Simulation summary

crystal optics for second-harmonic generation (r2SCAN's bands, shifted to HSE06's gap) predicts that ScAlCO (P6_3mc) (wavelength: 2090) has a spatial walk-off in the optimum phase-matching direction for SHG of 2090 nm light of 6.3 °, a Δn at 2090 nm of 0.350 and a minimum phase-matchable second-harmonic wavelength λSH of 598 nm.